Simulation summary

PBEsol run on ScNiSn (No. 186) finished: product of resistivity and electron mean free path in the ab plane = 16.48 10⁻¹⁶ Ω m², c-axis resistivity–mean free path product = 7.181 10⁻¹⁶ Ω m², Voigt-Reuss-Hill Poisson ratio ν_VRH = 0.303, speed of sound (longitudinal, polycrystalline) = 4.914 km/s, polycrystalline transverse sound velocity = 2.612 km/s, Debye temperature ΘD from the average sound velocity = 333.7 K